Simulation summary

We ran CCSD(T)//ωB97X-D3(BJ) on the gas-phase dissociative electron attachment e⁻ + Zr(OtBu) → Zr + OtBu⁻ (remark: not checked against measurements; an atom's spin-orbit lowering may be too small) and found that its thermochemical threshold energy at 0 K is 3.23 eV.

We ran optB88-vdW//r2SCAN+rVV10 on the reaction Ti(NMe2)4 → C8H23N4Ti* + H* (by C-H scission; Ti(NMe2)4 = tetrakis(dimethylamido)titanium) at a full inhibitor layer of bis(dimethylamino)dimethylsilane (bound by SiMe2(NMe2)2 → SiC6H17N2* + ½ H2; 1.9 per nm²) on clean Ru(0001) surface (A = 1.57 nm² per cell) (remark: not checked against measurements; the inhibitors move aside, over an unknown barrier) and found that its transition-state energy (relative to the separated reactants) is 0.52 eV, its activation barrier (from the adsorbed state) is 1.36 eV, its shift of the transition-state energy by the inhibitor (inhibited less uninhibited surface, each at its best site) is 3.05 eV and its reaction energy (from the separated reactants to the adsorbed products) is 0.12 eV.

When a Cl atom (in AlCl2; bonded to Al; Cl-Al 2.13 Å) of reacted AlCl3 (split into AlCl2F (with F from the slab, on F) and Cl (on Si)) on F/Si(100)-(2×1) (1 ML, one F per dimer atom) (adsorbed at a surface density of 0.85 × 10¹⁴ per cm²) is calculated with PBEsol ΔSCF on r2SCAN+rVV10 geometries (remark: its lab check passed, but had no case like this; other products may be lower), the core-level Cl 2p3/2 binding energy (from the vacuum level of the adsorbate-free surface, calibrated to one measured line) is 204.85 eV.

When the post-reaction complex of the ligand exchange MoO2F2 + Al(C2H5)3 → MoO2(C2H5)F + Al(C2H5)2F in the gas phase (singlet state) is calculated with PBE0-D3(BJ)//ωB97X-D3(BJ) (remark: not checked against measurements), the enthalpy at 298 K relative to the separated reactants is -202.3 kJ/mol.

When a C atom (in C3H7Cl2Si; bonded to 2 H and 2 C) of reacted Si(nPr)Cl3 (split into C3H7Cl2Si (on O) and Cl (on Mo)) on Mo(110) surface with a 1/2 ML (2×1) oxygen overlayer in threefold sites (adsorbed at a surface density of 0.89 × 10¹⁴ per cm²) is calculated with PBEsol ΔSCF on r2SCAN+rVV10 geometries (remark: not checked against measurements; other products may be lower), the core-level C 1s binding-energy shift (relative to C bonded to 2 H and 2 C in gaseous Si(nPr)Cl3, after adding the adsorbate-free surface's work function) is -1.29 eV.

We ran r2SCAN + a Boltzmann size-effect model on Heusler ZnNi2Ge ((001) single crystal, in-plane transport perpendicular to [110], fully diffuse surface scattering (p = 0)) (remark: not checked against measurements; its bulk resistivity comes from a calculation that missed its lab check) and found that its square-wire resistivity at 295 K (5 nm wide) is 30.0 μΩ cm, its square-wire resistivity at 295 K (10 nm wide) is 22.1 μΩ cm and its square-wire resistivity at 295 K (20 nm wide) is 18.0 μΩ cm.

We ran LAK on HfSb2 (space group P4/nmm) (crystal structure from r2SCAN) and found that its mean Fermi velocity is 7.21 ×10⁵ m/s.

When Al0.75Sc0.25N (wurtzite), La content 16.7% of cation sites ((0001) film, -3% epitaxial strain, one Al28Sc12La8N48 SQS supercell, single-domain state) is calculated with r2SCAN+rVV10 (remark: this method missed its lab check), the piezoelectric constant d33,f of a clamped film (along its normal) is 4.39 pm/V.

When polar orthorhombic (Pca21) HfO2 with Al on 6.25% of the cation sites and compensating vacancies on 1.56% of the O sites, with the dopants filling adjacent cation planes in turn, normal to the polar phase's b axis (stress-free, Hf30Al2O63 cell) is calculated with HSE06 (remark: not checked against measurements), the Hill bulk modulus is 183 GPa and the Hill shear modulus is 96 GPa.

When the C_Si defect in beta-Si3N4 is calculated with r²SCAN, the distance from the C atom to its nearest neighbour, N (charge +1) is 1.51 Å, the displacement of the C atom from the lattice site (charge +1) is 0.10 Å, the distance from the C atom to its nearest neighbour, N (charge 0) is 1.52 Å, the displacement of the C atom from the lattice site (charge 0) is 0.03 Å, the distance from the C atom to its nearest neighbour, N (charge -1) is 1.44 Å and the displacement of the C atom from the lattice site (charge -1) is 0.50 Å.

When the reaction TiNBr2* → TiBr2* + N* on N/Ti-terminated TiN(100) is calculated with RPBE//rev-vdW-DF2, the activation barrier from the adsorbed reactant is 3.00 eV.

We ran LAK ΔSCF on r2SCAN geometries on an O atom (neighbours Ga at 1.82 Å (which has 4 O), Ga at 1.84 Å (4 O), Zn at 2.05 Å (6 O); 2.88 Å from the defect) at an O vacancy (charge 0; the missing O was bonded to 2 Ga and 1 Zn; nearest metals Ga at 1.1 Å, Zn at 2.1 Å, Ga at 2.8 Å, Ga at 3.0 Å and Ga at 3.2 Å) in a-InGaZnO4 (remark: not checked against measurements; a learned potential made the glass) and found that its core-level O 1s binding-energy shift (relative to its element's mean in the defect-free film) is 0.15 eV.

When the gas-phase dissociative electron attachment e⁻ + AlMe2Br → AlMe2⁻ + Br is calculated with PBE0-D3(BJ)//ωB97X-D3(BJ) (remark: not checked against measurements), the thermochemical threshold energy at 0 K is 3.71 eV.

When gaseous ZrF4⁺ (doublet, cation of: zirconium tetrafluoride) is calculated with ωB97X-D3(BJ), the Hirshfeld charge on the Zr atom is 1.37 e, the least positive Hirshfeld charge on one F atom is -0.18 e, the most positive Hirshfeld charge on one F atom is -0.01 e, the Hirshfeld spin population on the Zr atom is -0.02, the lowest Hirshfeld spin population on one F atom is 0.00 and the highest Hirshfeld spin population on one F atom is 0.51.

When the first-order saddle point along the gas-phase silylation pathway from RhCl(CO)2 + SiH2Cl2 to Rh(SiHCl2)(CO)2 + HCl (singlet PES, step 1/2) is calculated with ωB97X-D3(BJ), the H-Cl distance (bond that the reaction forms) is 2.55 Å and the H-Cl Mayer bond order (bond that the reaction forms) is 0.02.

When the reaction Ni(EtCp)2* + O* → Ni(cyclo[C(CHCH3)CHCHCHCH])(EtCp)* + OH* on Ni(111) is calculated with harmonic transition-state theory on r2SCAN+rVV10//rev-vdW-DF2 (remark: the same calculation in rev-vdW-DF2 missed its lab check on barriers; the barrier may be too low, as DFT didn't follow the whole path), the log10 of the forward rate constant in s⁻¹ (200 °C, per site at unit coverages) is 5.3, the log10 of the forward rate constant in s⁻¹ (300 °C, per site at unit coverages) is 6.6 and the log10 of the forward rate constant in s⁻¹ (400 °C, per site at unit coverages) is 7.5.

When the reaction CH2CHC* → CHCHC* + H* on Si-terminated hexagonal MoSi2(10-11) is calculated with optB88-vdW//rev-vdW-DF2 (remark: the same calculation in rev-vdW-DF2 missed its lab check), the activation barrier from the adsorbed reactant is 0.68 eV.

We ran harmonic transition-state theory on r2SCAN+rVV10//rev-vdW-DF2 on C2H2(a) → CHC(a) + H(a) on the Si-terminated (111) face of NiSi2 (remark: the same calculation in rev-vdW-DF2 missed its lab check on barriers) and found that its log10 of the forward rate constant in s⁻¹ (200 °C) is -2.5, its log10 of the forward rate constant in s⁻¹ (300 °C) is 0.4, its log10 of the forward rate constant in s⁻¹ (400 °C) is 2.4, its log10 of the backward rate constant in s⁻¹ (300 °C, per site at unit coverages) is 6.6 and its log10 of the reaction probability per collision from the gas (300 °C) is 0.0.

When an In atom (bonded to 5 O and 1 H; to 6 O without the defect; 2.02 Å from the defect) at an O vacancy holding one H (charge +1; as H on metal; the missing O was bonded to 1 In, 2 Ga and 1 Zn; nearest metals Ga at 1.8 Å, In at 2.0 Å, Ga at 2.5 Å, Zn at 2.6 Å and Ga at 3.7 Å) in amorphous In-Ga-Zn oxide (In:Ga:Zn = 1:2:1) is calculated with LAK on r2SCAN geometries (remark: such values missed their lab check, which had only other elements; a learned potential made the glass), the quadrupole coupling C_Q of ¹¹⁵In is 90 MHz.

We ran B2GP-PLYP-D3(BJ)//ωB97X-D3(BJ) on dissociative electron attachment to gas-phase SiF3(OAc) yielding SiF2(OAc)⁻ + F (remark: not checked against measurements) and found that its thermochemical threshold energy at 0 K is 4.52 eV.

We ran scalar-relativistic r2SCAN on a neutral Na atom interacting with a neutral Lu atom in vacuum (lowest electronic state found, relative to the separated-atom limit) (remark: not checked against measurements) and found that its interaction energy (2 Å apart) is 2.614 eV, its interaction energy (2.2 Å apart) is 1.403 eV, its interaction energy (2.4 Å apart) is 0.728 eV, its interaction energy (2.6 Å apart) is 0.368 eV, its interaction energy (2.8 Å apart) is 0.022 eV and its interaction energy (3 Å apart) is -0.198 eV.

We ran ωB97X-D3(BJ) on the post-reaction complex of the ligand exchange SiF4 + Zn(C2H5)2 → SiF3CH2CH3 + Zn(C2H5)F in the gas phase (singlet state) and found that its Si-F distance (bond that the reaction breaks) is 3.04 Å, its Si-F Mayer bond order (bond that the reaction breaks) is 0.04, its Zn-C distance (bond that the reaction breaks) is 4.26 Å, its Zn-C Mayer bond order (bond that the reaction breaks) is 0.00, its Si-C distance (bond that the reaction forms) is 1.83 Å and its Si-C Mayer bond order (bond that the reaction forms) is 1.15.

We ran ωB97M-V//ωB97X-D3(BJ) on the dissociation of gaseous AsO2Cl⁺ into AsO2 and Cl⁺ (remark: not checked against measurements) and found that its dissociation energy at 0 K is 4.05 eV.

We ran optB88-vdW//rev-vdW-DF2 on the reaction Ti(CH3CH(CH3)O)4(g) + 2 SiH2I2(g) → TiSi2(s) + 4 CH3C(CH3)O(g) + 2 H2(g) + 4 HI(g) (remark: this method missed its lab check, putting depositions too far uphill) and found that its electronic reaction energy is 8.49 eV, its reaction free energy with each gas at 1 bar (200 °C) is 2.80 eV, its reaction free energy with each gas at 1 bar (300 °C) is 1.80 eV and its reaction free energy with each gas at 1 bar (400 °C) is 0.79 eV.

When the reaction SiHCl3(g) → SiHCl2* + Cl* (dissociative adsorption) at the two atoms of one dimer (bare Si and bare Si) on Si(001)-(2×1) with spectator H adatoms and a single Sn atom buried directly below the reaction site (A = 2.36 nm² per surface cell) is calculated with HSE06-D3(BJ)//r2SCAN+rVV10 (remark: r2SCAN+rVV10 missed its lab check on barriers), the activation barrier (from the adsorbed state) is 0.15 eV, the transition-state energy (relative to the separated reactants) is -0.40 eV, the reverse barrier is 2.22 eV and the overall barrier (largest rise from any state to a later one) is 0.15 eV.

When the Mo_C defect in cubic diamond (C) (neutral charge state, spin moment 2 μ_B, defect density 1×10²⁰ cm⁻³) is calculated with PBEsol (partly with r2SCAN force constants) + T-matrix and Boltzmann transport (remark: the same calculation in r2SCAN missed its lab check; leaves out scattering by the defect's spin or reorientation; from a small supercell, whose images affect the defect strongly), the lattice thermal conductivity at 300 K (with only the defect's mass change) is 556 W/(m K) and the lattice thermal conductivity at 300 K (with only the defect's force-constant change) is 668 W/(m K).

We ran ωB97M-V//r2SCAN+rVV10 on AlMe3 adsorbed on fluorinated α-Al2O3(0001), with 5.1 terminal F and 5.1 bridging F per nm² (molecular adsorption, coverage 0.73 nm⁻²) (remark: not checked against measurements; partly dissociated, with a bond stretched by over 18%; counts from the monomer, though the vapour can be largely dimers; at best metastable, as a reacted form is lower in r2SCAN+rVV10) and found that its adsorption energy (negative if bound) is -1.69 eV.

When the gas-phase reaction ZrCl3(OMe) → ZrCl2(OMe) + Cl is calculated with r2SCAN-D4//PBE0-D3(BJ) (remark: not checked against measurements), the bond dissociation enthalpy at 298 K is 488.9 kJ/mol.

When the gas-phase dissociative ionization e⁻ + C5F12 → n-C3F7 + C2F5⁺ + 2 e⁻ (parent molecule: perfluoropentane) is calculated with ωB97M-V//ωB97X-D3(BJ), the thermochemical threshold energy at 0 K is 12.85 eV.

We ran r2SCAN+rVV10 on wurtzite AlN with Ca on 16.7% of the cation sites and Ti on 16.7% of the cation sites ((0001) film at 0% biaxial strain, one quasi-random Al32Ca8Ti8N48 cell, single domain) (remark: not checked against measurements) and found that its elastic constant C11 is 289 GPa, its elastic constant C12 is 135 GPa, its elastic constant C13 is 114 GPa, its elastic constant C33 is 243 GPa and its elastic constant C44 is 85 GPa.

We ran LC-ωPBE-D3(BJ)/SMD//B3LYP-D4 on the aqueous cleavage of the Si-H bond of Si(SiH3)(OH)2-H (a cluster model of silicon) by OH⁻ (3 further explicit waters, etchant at 1 mol/L, associative path) (remark: this method missed its lab check) and found that its Gibbs energy of the reactant complex relative to the separated reactants (25 °C) is -4.0 kJ/mol, its Gibbs energy of the first transition state relative to the separated reactants (Si-O forms, 25 °C) is 41.5 kJ/mol, its Gibbs energy of the first intermediate relative to the separated reactants (adduct, 25 °C) is 19.7 kJ/mol, its Gibbs energy of the second transition state relative to the separated reactants (Si-H breaks, 25 °C) is 38.7 kJ/mol, its Gibbs energy of the second intermediate relative to the separated reactants (with the bond broken and a new group on the center, 25 °C) is 11.5 kJ/mol and its Gibbs energy of the third transition state relative to the separated reactants (H transfer, 25 °C) is 18.1 kJ/mol.

When the ligand transfer F* + BCl3 → Cl* + BFCl2, which hands Cl to a top Y atom (originally bonded to 8 F) on YF3 (010) (surface area of 1.66 nm² per cell) is calculated with ωB97M-V//r2SCAN+rVV10 (remark: not checked against measurements), the adsorption energy before reaction (negative if bound) is -1.01 eV, the reaction energy (from the separated reactants to the separated products) is -0.53 eV, the reaction energy (from the separated reactants to the adsorbed products, before desorption) is -0.87 eV and the desorption energy of the gaseous product is 0.34 eV.